Simulation summary

formula & symmetry & system & theory & result \\
\hline
SrCo2GeP & I4mm & Zn substituting for Ge, 1 in 5 & r2SCAN & cell parameter a 3.810 angstrom; c-axis length 11.67 angstrom; mean dopant-site bond length (CN = 4) 2.386 angstrom; relative change in volume per atom -1.201 % \\
hexagonal Sc$_2$Ni$_{12}$P$_7$ & P$\bar{6}$ & Hf incorporated on the Sc sublattice (15-fold site), 1 in 4 & r2SCAN & cell parameter a 8.921 angstrom; c-axis length 3.571 angstrom; mean dopant-site bond length (CN = 15) 2.866 angstrom; relative change in volume per atom -0.077 % \\
cubic TaMnCo$_2$ & Fm$\bar{3}$m & - & r2SCAN & cell parameter a 5.949 angstrom \\
tetragonal FeZn & P4/mmm & - & PBEsol & cell parameter a 2.526 angstrom; c-axis length 3.765 angstrom; mass density 8.383 g/cc; mean NN distance 2.526 angstrom; closest atom–atom distance 2.526 angstrom \\
high-pressure clinoenstatite (MgSiO3) & C2/c & - & r2SCAN & cell parameter a 9.390 angstrom; unit-cell parameter b 8.818 angstrom; c-axis length 4.994 angstrom \\
beta-arsenic telluride & R$\bar{3}$m & Rh incorporated on the Te sublattice (6-fold site), 1 in 21 & r2SCAN+D3(BJ) & cell parameter a 4.136 angstrom; c-axis length 26.74 angstrom; mean dopant-site bond length (CN = 6) 2.503 angstrom; relative change in volume per atom -5.963 % \\
monoclinic Hf$_3$CoSi$_3$ & C2/m & - & r2SCAN & cell parameter a 9.811 angstrom; unit-cell parameter b 3.805 angstrom; c-axis length 12.66 angstrom; β angle of the conventional unit cell 110.5 degrees \\
monoclinic BaH$_2$Sn$_2$O$_4$ & P2$_1$/m & Cs incorporated on the Ba sublattice, 1 in 4 & r2SCAN & cell parameter a 7.287 angstrom; unit-cell parameter b 5.780 angstrom; c-axis length 7.823 angstrom; mean dopant-site bond length (CN = 5) 2.973 angstrom; relative change in volume per atom 2.027 % \\
orthorhombic MgLa$_2$Sn$_8$ & Cmmm & Ge incorporated on the Sn sublattice (site 2 of 3), 1 in 24 & PBEsol & cell parameter a 6.537 angstrom; unit-cell parameter b 6.548 angstrom; c-axis length 13.70 angstrom; mean dopant-site bond length (CN = 12) 3.303 angstrom; relative change in volume per atom -0.240 % \\
tetragonal ScPt$_5$Sb & P4/mmm & - & r2SCAN & cell parameter a 4.025 angstrom; c-axis length 7.472 angstrom; mass density 15.67 g/cc; mean NN distance 2.721 angstrom; average distance between Sb and its 8 nearest neighbours 2.686 angstrom \\
In$_2$Ga$_6$Se$_7$S & - & two-dimensional crystal & r2SCAN & cell parameter a 3.810 angstrom; unit-cell parameter b 13.24 angstrom; out-of-plane distance between the outermost atoms 5.318 angstrom \\
tetragonal ZrRhAu & I4mm & - & r2SCAN & cell parameter a 3.444 angstrom; c-axis length 8.898 angstrom \\